Calculated properties

Crystal, Symmetry, System, experiment, Functional, Result
(100)-oriented AgInSiTe4 surface, I-4, -, -, r2SCAN+rVV10, ionization energy 5.46 eV
BaAu2Sn2, P4/nmm, -, -, r2SCAN+rVV10, net moment 0.00 μB/atom
AgSe2, Pnnm, -, -, isotropic Eliashberg theory in r2SCAN, superconducting temperature by isotropic Eliashberg theory 1.1 K
AgCuZnSiTe4, I-4, -, -, r²SCAN, energy of formation -0.21 eV/atom
Cu3TaTeS3, R3m, -, -, HSE, computed band gap 2.39 eV
(11-20)-oriented Sr4RuO6 surface, R-3c, -, -, r²SCAN, surface energy 0.89 J/m2
sodium erbium tetrafluoride (NaErF4), I41/amd, -, -, PBE0, density 5.72 g/cm³; energy above competing phases -34 meV/atom
lithium chromium diphosphate (LiCrP2O7), C2, (20-1) surface plane, -, r2SCAN+U, surface energy 1.13 J/m2
nickel(II) niobate (NiNb2O6), P42/mnm, -, -, r2SCAN+U, energy of formation -2.62 eV/atom
BaSi7P10, P1, -, -, r²SCAN, electronic permittivity by r2SCAN 10.01
BaYAgTe3, Cmcm, -, -, HSE, "least vertical distance from the electrons' band to the next, near its edge, in HSE06, up to 5 eV 0.31 eV; greater of the two carriers' density-of-states masses in HSE06 0.618 mₑ"
CaHgCd2Se4, I-42m, -, -, r2SCAN+rVV10, lattice thermal conductivity along a at 300 K by the Boltzmann equation in r2SCAN 0.66 W/(m K); lattice thermal conductivity along b at 300 K by the Boltzmann equation in r2SCAN 0.66 W/(m K); lattice thermal conductivity along c at 300 K by the Boltzmann equation in r2SCAN 0.57 W/(m K); free path beyond which half of the heat is carried at 300 K by the Boltzmann equation in r2SCAN 4.8 nm; mean lattice thermal conductivity with one isotope of each element at 300 K by the Boltzmann equation in r2SCAN 0.63 W/(m K); share of the heat-carrying phonons' scattering that is by four-phonon collisions at 300 K by the Boltzmann equation in r2SCAN 35.7 %
In2Te2S, Imm2, -, -, r²SCAN, electronic permittivity by r2SCAN 7.38
SnO, Pca21, (010) surface, "SnO (P4/nmm): ionisation energy 4.65 eV (film, p-type, measured in air, photoelectron spectroscopy in air)", r2SCAN+rVV10, ionization energy 5.20 eV
CsLiCrO4, F-43m, -, -, r²SCAN, density 3.18 g/cm³; energy above competing phases -16 meV/atom; cohesive energy 4.62 eV/atom
HfTi2N3, Immm, -, -, GGA-PBEsol, bulk modulus 286 GPa
TiV2O4, Cmmm, -, -, r2SCAN+rVV10, energy of formation -2.77 eV/atom
MnPd2Cu5, Pbam, -, -, r²SCAN, largest atomic moment 4.03 μB; magnetisation 0.00 T; size of the spin polarisation at Fermi level 0.00 %; lead of parallel spins over the best other order -37 meV per magnetic atom
Ce2Pt3Al5, Cmc21, -, -, r²SCAN, bulk modulus 115 GPa
(10-1)-oriented Zr5TiN6 surface, C2/m, -, -, r²SCAN, work function 2.21 eV
NaAgGa2O4, P-3m1, "temperature: 900, bands: hse06, carriers: electrons, doping: 19", -, "AMSET without the carriers' screening of phonons (r2SCAN's bands fitted to HSE06's, with spin-orbit coupling)", Seebeck coefficient with 10¹⁹ electrons per cm³ at 900 K by AMSET -305 μV/K; peak power factor with electrons at 900 K by AMSET 2.0 μW/(cm K²); peak power factor with electrons at 900 K by AMSET along the best axis 2.1 μW/(cm K²); ratio of the best axis's peak power factor with electrons at 900 K by AMSET to the worst axis's at that doping 1.1; peak figure of merit with electrons at 900 K for an assumed lattice 0.17
15R-zinc monosulfide, -, -, "ZnS (α, P63mc): density 4.087 g/cm³; ZnS (β, F-43m): band gap 3.6 eV (0 K)", HSE06+D3, computed least direct gap 3.51 eV; density 4.20 g/cm³; energy above competing phases -539 meV/atom
Pb(C3H2O2N3)Br·H2O, Pna21, -, -, r²SCAN, computed Kane energy of the transition across the least direct gap 0.05 eV
HoNiC2, Amm2, -, -, "r2SCAN, for the best-conducting or the mean polarisation", photon energy at which transitions between bands give an ε2 of 1 for the best-conducting or the mean polarisation 0.43 eV